1. low-density a-InGaZnO4 (ρ = 5.24 g/cm³), Ga atom (neighbours O at 1.85, 1.92, 1.99 and 2.00 Å; H at 1.65 Å; nearest metal In at 3.08 Å; 1.65 Å from the defect) at interstitial H (charge -1; as H on metal; nearest metals Ga at 1.6 Å, In at 2.0 Å, Ga at 2.9 Å, Ga at 3.1 Å and Ga at 3.1 Å): r²SCAN (remark: such values missed their lab check; a learned potential made the glass; usually not the lowest form at this charge) ⁷¹Ga QCC (C_Q) -7.3 MHz, electric-field-gradient (EFG) asymmetry η 0.85
2. amorphous 1:3:2 indium-gallium-zinc oxide, Ga atom (bonded to 6 O; 2.57 Å from the defect) at interstitial H (charge +1; as a hydroxyl; nearest metals Zn at 2.4 Å, Zn at 2.5 Å, Ga at 2.6 Å, Zn at 2.7 Å and In at 2.7 Å): HSE06 on r²SCAN geometries (remark: such values missed their lab check; a learned potential made the glass) ⁷¹Ga QCC (C_Q) 26.9 MHz
3. amorphous Ga-Zn oxide (Ga:Zn = 5:1), Ga atom (bonded to 5 O at 1.89 to 2.00 Å), defect-free, quenched sample 1: HSE06 on r²SCAN geometries (remark: such values missed their lab check; a learned potential made the glass) ⁷¹Ga QCC (C_Q) 25.4 MHz
4. amorphous In-Ga-Zn oxide (In:Ga:Zn = 2:3:1), Ga atom (bonded to 4 O; 2.98 Å from the defect) at interstitial H (charge -1; as H on metal; nearest metals In at 1.8 Å, Ga at 1.8 Å, Zn at 2.8 Å, Ga at 3.0 Å and In at 3.1 Å): HSE06 on r²SCAN geometries (remark: such values missed their lab check; a learned potential made the glass; usually not the lowest form at this charge; the sign means little, as η is near 1) ⁷¹Ga QCC (C_Q) -20.6 MHz
5. amorphous In-Ga-Zn oxide (In:Ga:Zn = 2:2:1), Ga atom (bonded to 4 O at 1.82 to 1.89 Å) (the higher in coupling of 2 such), defect-free, quenched sample 4: HSE06 on r²SCAN geometries (remark: such values missed their lab check; a learned potential made the glass) ⁷¹Ga QCC (C_Q) 25.5 MHz
6. amorphous Ga2O3 (a-Ga2O3), Ga atom (bonded to 5 O; 3.08 Å from the defect) at interstitial H (charge -1; as H on metal; nearest metals Ga at 1.5 Å, Ga at 3.0 Å, Ga at 3.1 Å, Ga at 3.1 Å and Ga at 3.2 Å): LAK on r²SCAN geometries (remark: such values missed their lab check; a learned potential made the glass; usually not the lowest form at this charge) ⁷¹Ga QCC (C_Q) -16.9 MHz
7. amorphous In-Ga oxide (In:Ga = 1:2), Ga atom (bonded to 4 O; 3.26 Å from the defect) at interstitial H (charge -1; as H on metal; nearest metals In at 1.9 Å, In at 1.9 Å, Ga at 2.7 Å, Ga at 2.8 Å and Ga at 3.3 Å): HSE06 on r²SCAN geometries (remark: such values missed their lab check; a learned potential made the glass; usually not the lowest form at this charge) ⁷¹Ga QCC (C_Q) -15.3 MHz
8. amorphous 1:2:1 indium-gallium-zinc oxide, Ga atom (bonded to 5 O at 1.86 to 2.06 Å), undefected host, quenched structure no. 1: r²SCAN (remark: such values missed their lab check; a learned potential made the glass) ⁷¹Ga QCC (C_Q) -11.2 MHz, electric-field-gradient (EFG) asymmetry η 0.74
9. non-crystalline Ga-Zn oxide of metal composition Ga:Zn = 2:1, Ga atom (bonded to 4 O; 3.26 Å from the defect) at an O vacancy holding one H (charge +1; as H on metal; the missing O was bonded to 3 Ga; nearest metals Ga at 1.8 Å, Ga at 2.0 Å, Ga at 2.3 Å, Zn at 3.2 Å and Ga at 3.3 Å): r²SCAN (remark: such values missed their lab check; a learned potential made the glass) ⁷¹Ga QCC (C_Q) 13.3 MHz, electric-field-gradient (EFG) asymmetry η 0.88
10. non-crystalline In-Ga oxide of metal composition In:Ga = 1:5, Ga atom (bonded to 4 O; 3.44 Å from the defect) at an O vacancy holding one H (charge +1; as H on metal; the missing O was bonded to 1 In and 2 Ga; nearest metals Ga at 1.8 Å, In at 2.2 Å, Ga at 2.3 Å, Ga at 3.4 Å and Ga at 3.7 Å): HSE06 on r²SCAN geometries (remark: such values missed their lab check; a learned potential made the glass) ⁷¹Ga QCC (C_Q) 16.6 MHz
11. non-crystalline In-Ga oxide of metal composition In:Ga = 1:1, Ga atom (bonded to 6 O; 3.69 Å from the defect) at an O vacancy holding one H (charge +1; as H on metal; the missing O was bonded to 4 In; nearest metals In at 2.2 Å, In at 2.3 Å, In at 2.4 Å, In at 2.5 Å and In at 3.7 Å): r²SCAN (remark: such values missed their lab check; a learned potential made the glass) ⁷¹Ga QCC (C_Q) 26.2 MHz, electric-field-gradient (EFG) asymmetry η 0.61
12. amorphous Ga-Zn oxide (Ga:Zn = 1:2), Ga atom (bonded to 4 O; 3.52 Å from the defect) at interstitial H (charge -1; as H on metal; nearest metals Ga at 1.5 Å, Zn at 2.2 Å, Zn at 2.3 Å, Zn at 2.9 Å and Zn at 3.4 Å): r²SCAN (remark: such values missed their lab check; a learned potential made the glass; usually not the lowest form at this charge) ⁷¹Ga QCC (C_Q) -14.8 MHz, electric-field-gradient (EFG) asymmetry η 0.65
13. amorphous In-Ga-Zn oxide (In:Ga:Zn = 3:1:1), Ga atom (bonded to 4 O at 1.78 to 2.12 Å), defect-free, quenched sample 4: r²SCAN with semicore states (remark: such values missed their lab check; a learned potential made the glass) ⁷¹Ga QCC (C_Q) 40.0 MHz
14. non-crystalline Ga-Zn oxide of metal composition Ga:Zn = 1:1, Ga atom (bonded to 4 O at 1.81 to 1.91 Å), undefected host, quenched structure no. 2: HSE06 on r²SCAN geometries (remark: such values missed their lab check; a learned potential made the glass) ⁷¹Ga QCC (C_Q) 16.8 MHz
15. amorphous 4:1:1 indium-gallium-zinc oxide, Ga atom (bonded to 4 O; 2.99 Å from the defect) at an O vacancy holding two H (charge 0; as two H on metals; the missing O was bonded to 2 In, 1 Ga and 1 Zn; nearest metals Ga at 2.0 Å, In at 2.4 Å, Zn at 2.4 Å, In at 2.5 Å and In at 3.2 Å): HSE06 on r²SCAN geometries (remark: such values missed their lab check; a learned potential made the glass) ⁷¹Ga QCC (C_Q) 14.9 MHz
16. amorphous 3:2:1 indium-gallium-zinc oxide, Ga atom (bonded to 5 O; to 6 O without the defect; 2.06 Å from the defect) at an O vacancy (charge 0; the missing O was bonded to 3 In and 1 Ga; nearest metals In at 1.4 Å, Ga at 2.1 Å, In at 2.3 Å, In at 2.6 Å and Zn at 3.3 Å): HSE06 on r²SCAN geometries (remark: such values missed their lab check; a learned potential made the glass; it may ionize in a larger cell) ⁷¹Ga QCC (C_Q) 9.6 MHz
17. amorphous 1:4:1 indium-gallium-zinc oxide, Ga atom (bonded to 6 O at 1.91 to 2.16 Å), undefected host, quenched structure no. 1: r²SCAN (remark: such values missed their lab check; a learned potential made the glass) ⁷¹Ga QCC (C_Q) -9.3 MHz, electric-field-gradient (EFG) asymmetry η 0.53
18. amorphous 10:1:1 indium-gallium-zinc oxide, Ga atom (bonded to 5 O; 3.23 Å from the defect) at interstitial H (charge -1; as H on metal; nearest metals In at 1.8 Å, In at 2.0 Å, Ga at 3.2 Å, In at 3.3 Å and Zn at 3.5 Å): LAK on r²SCAN geometries (remark: such values missed their lab check; a learned potential made the glass; usually not the lowest form at this charge) ⁷¹Ga QCC (C_Q) -21.0 MHz
19. amorphous 3:1:2 indium-gallium-zinc oxide, Ga atom (neighbours O at 1.83, 1.84, 1.88 and 1.96 Å; nearest metal Zn at 2.91 Å; 2.88 Å from the defect) at interstitial H (charge +1; as a hydroxyl; nearest metals In at 2.6 Å, In at 2.7 Å, Ga at 2.9 Å, In at 3.0 Å and Ga at 3.1 Å): r²SCAN (remark: such values missed their lab check; a learned potential made the glass; the sign means little, as η is near 1) ⁷¹Ga QCC (C_Q) -24.1 MHz, electric-field-gradient (EFG) asymmetry η 0.94
20. amorphous 2:1:1 indium-gallium-zinc oxide, Ga atom (bonded to 4 O; 3.74 Å from the defect) at interstitial H (charge -1; as H on metal; nearest metals Zn at 1.6 Å, In at 1.8 Å, In at 3.2 Å, In at 3.4 Å and Ga at 3.5 Å): LAK on r²SCAN geometries (remark: such values missed their lab check; a learned potential made the glass; usually not the lowest form at this charge; includes a lasting rearrangement of the glass) ⁷¹Ga QCC (C_Q) -15.6 MHz
21. amorphous In-Ga oxide (In:Ga = 3:1), Ga atom (bonded to 5 O at 1.85 to 2.09 Å), defect-free, quenched sample 3: r²SCAN (remark: such values missed their lab check; a learned potential made the glass) ⁷¹Ga QCC (C_Q) -27.6 MHz, electric-field-gradient (EFG) asymmetry η 0.39
22. amorphous 4:2:3 indium-gallium-zinc oxide, Ga atom (bonded to 4 O; 3.26 Å from the defect) at an O vacancy (charge 0; the missing O was bonded to 2 In and 1 Ga; nearest metals Ga at 1.6 Å, In at 1.8 Å, In at 1.9 Å, In at 3.1 Å and Ga at 3.3 Å): HSE06 on r²SCAN geometries (remark: such values missed their lab check; a learned potential made the glass) ⁷¹Ga QCC (C_Q) -16.1 MHz
23. amorphous 1:1:2 indium-gallium-zinc oxide, Ga atom (bonded to 4 O at 1.82 to 1.91 Å) (the higher in coupling of 2 such), undefected host, quenched structure no. 1: LAK on r²SCAN geometries (remark: such values missed their lab check; a learned potential made the glass) ⁷¹Ga QCC (C_Q) 22.1 MHz